reactant complex (RC) for the abstraction RhCl(PF3)2(g) + SiCl3(g) → Rh(PF3)2(g) + SiCl4(g), spin doublet by ωB97X-D3(BJ) → Rh–Cl distance (bond broken in the reaction) 2.27 Å, MBO(Rh–Cl) for the bond broken during the reaction 1.01, r(Si–Cl) for the bond made in the reaction 3.21 Å, bond order (Mayer) of the Si–Cl bond formed on going from reactants to products 0.00
gaseous FeI(CO)3, name: tricarbonyliodoiron by r2SCAN-D4//ωB97X-D3(BJ) (remark: not checked against measurements; a ground state's spin is unsure) → vertical IP 8.51 eV, adiabatic ionisation energy 8.54 eV, adiabatic electron affinity Eea 3.00 eV
sapphire (aluminum(III) oxide), N interstitial, charge 0, spin 1/2, about C1 symmetry, nucleus: O with 4 Al at 1.83 to 2.08 Å, 2.35 Å from the atom with the most spin by r2SCAN on HSE06 geometries (remark: the sign means little, as η is near 1) → nuclear quadrupole coupling constant of ¹⁷O -2.08 MHz
RhO(CH2CHCH2)* → Rh(CH2CHCH2)* + O* on Rh(211) by harmonic transition-state theory on optB88-vdW//rev-vdW-DF2 (remark: the same calculation in rev-vdW-DF2 missed its lab check on barriers) → log10 kf(200 °C) in s⁻¹ 9.2, log10 kf(300 °C) in s⁻¹ 10.0, log10 kf(400 °C) in s⁻¹ 10.5, log10 kb (s⁻¹ per site, unit coverages) at 300 °C 7.7
an O vacancy holding two H in amorphous In-Ga-Zn oxide (In:Ga:Zn = 10:1:1), Fermi level at the conduction band minimum, against ½O2 and ½H2 by DD-PBE0 (remark: a learned potential made the glass; not checked against measurements) → σ(E_f) over sites, q = +2 0.46 eV, σ(E_f) over sites, q = 0 0.40 eV
product-side complex on the gas-phase ligand-exchange pathway from NbCl5 + Zn(C2H5)2 to Nb(C2H5)Cl4 + Zn(C2H5)Cl, calculated as a singlet by ωB97X-D3(BJ) → ΔS(298 K, 1 bar) relative to separated reactants -165.4 J/(mol K), additional inter-reactant Nb–H bond distance 2.42 Å, Mayer bond order for the additional inter-reactant Nb-H bond 0.12, r(Cl-Zn) for the shorter additional inter-reactant bond 2.47 Å, Mayer bond order of the shorter additional Cl-Zn bond between the two reactants 0.31, d(Cl–Zn) of the longer extra bond linking the two reactants 2.48 Å
adlayer of TiCp on Si-terminated C49-TiSi2(021) (axes a < c < b), surface cell area 1.9 nm² by RPBE//rev-vdW-DF2 (remark: not checked against measurements) → mean formation energy per adsorbate at 0.5 per nm², against Ti(s), CH4(g) and H2(g) 4.14 eV, mean formation energy per adsorbate at 1.1 per nm², against Ti(s), CH4(g) and H2(g) 4.17 eV, mean formation energy per adsorbate at 1.6 per nm², against Ti(s), CH4(g) and H2(g) 4.19 eV, mean formation energy per adsorbate at 2.1 per nm², against Ti(s), CH4(g) and H2(g) 4.40 eV, mean formation energy per adsorbate at 2.6 per nm², against Ti(s), CH4(g) and H2(g) 4.69 eV, mean formation energy per adsorbate at 3.2 per nm², against Ti(s), CH4(g) and H2(g) 4.93 eV
Σ3 (112)[1-10] symmetric tilt grain boundary of CsCl-structured NiAl with substitutional Mg on Al sites, areal solute density 4.98 atoms/nm² by LAK + Landauer transport (remark: the same calculation in r2SCAN missed its lab check on pure metals' clean boundaries; may not be converged) → solute-induced increase in specific grain boundary resistance 0.087 fΩ m², area-specific resistance 0.393 fΩ m², electron reflection coefficient R (mean) 29.1 %, specific Landauer conductance (per unit area) 0.7418 ×10¹⁵ S/m²
amorphous HfO2 with 6.7 OH per 100 Å² of surface, inhibitor layer of butanoic acid (bound by nPrCOOH + OH* → C4H7O2* + H2O), 1.19 nm² supercell by optB88-vdW//r2SCAN+rVV10 (remark: r2SCAN+rVV10 missed its lab check on layers' densities and losses; one patch of a glass that a learned potential made) → maximum coverage before sites run out or added molecules gain over 1.0 eV less than the first 5.9 molecules per nm²
bare Co(0001) slab, C atom (in C2H5; bonded to 3 H and C) of reacted GaEt3 (split into C4H10Ga (on Co) and C2H5 (on Co)), adsorbed at an areal density of 1.19/nm² by r2SCAN+rVV10 (remark: other products may be lower) → length of the shortest carbon–hydrogen bond 1.09 Å, largest bonded C–H distance 1.10 Å, bond length d(C-C) 1.54 Å, perpendicular height above the outermost heavy atom of the adsorbate-free substrate 2.8 Å
bare Ir(111) slab, surface Ir atom (bonded to H and 9 Ir, and to Ge of the adsorbate; 0.1 Å above the adsorbate-free surface's top heavy atom; one of 3 alike) beside reacted GeH4 (split into GeH (on Ir) and 3 × H (on Ir)), adsorbed at an areal density of 0.98/nm² by RPBE ΔSCF on r2SCAN+rVV10 geometries (remark: its lab check passed, but had no case like this; other products may be lower) → Ir 4f7/2 core-level binding energy (CLBE, Fermi-level reference, aligned to one measured peak) 60.49 eV, binding energy offset of the iridium 4f7/2 photoemission peak from the substrate's own peak -0.32 eV
one Pd atom on free-standing graphene with a single C vacancy under 2% biaxial tensile strain, at its adsorption site by r2SCAN+rVV10 (remark: this method missed its lab check) → magnitude of z relative to the sheet midplane 1.15 Å